formula; space group; system; theory; remark; surface energy [J/m²]
thallium(I) orthovanadate (Tl3VO4); No. 121; (102)-oriented surface; r²SCAN; perhaps lowered by a distortion; 0.05
NaSr15Ir8Ta8O48; P1; (001) surface; r²SCAN; -; 1.43
Sr4(CN2)N2; Pnma; (001) surface; r2SCAN+rVV10; -; 0.69
(10-3)-oriented Si9O2N6 surface; No. 4; -; r²SCAN; -; 1.80
(13-41)-oriented GaAl3Te5 surface; No. 155; -; r2SCAN+rVV10; perhaps lowered by a distortion; 0.40
(411)-oriented Ti4P3 surface; No. 220; -; r²SCAN; -; 1.66
(02-21)-oriented NaPb12MoS14 surface; No. 148; -; r2SCAN+rVV10; -; 0.49
CoOs3Si4; R3; (10-11) surface; r²SCAN; -; 2.00
(11-20)-oriented NiPd3AlSi3 surface; No. 146; spin polarisation off; r²SCAN; -; 0.90
(100)-oriented Sr2SnSe4 surface; No. 40; -; r2SCAN+rVV10; -; 0.52
(001)-oriented Ag5CdBeAl5Te12 surface; No. 5; -; r²SCAN; -; 0.30
(20-1)-oriented Hf4Pt2In5 surface; No. 10; -; r²SCAN; -; 1.28